Calculated properties

HSE06 on r2SCAN geometries predicts that a Zn atom (bonded to 3 O; to 4 O without the defect; 2.53 Å from the defect) at an O vacancy holding one H (charge -1; as H on metal; the missing O was bonded to 1 In and 2 Zn; nearest metals In at 1.7 Å, Zn at 1.8 Å, Zn at 1.9 Å, Zn at 2.5 Å and Zn at 3.2 Å) in reduced-density amorphous InGaZnO₄ (ρ = 5.24 g cm⁻³) (remark: such values missed their lab check; a learned potential made the glass; metals trap two of the electrons, and in HSE06 such forms are almost never as stable as charge +1) has a ⁶⁷Zn NMR quadrupolar coupling parameter C_Q of 51.0 MHz.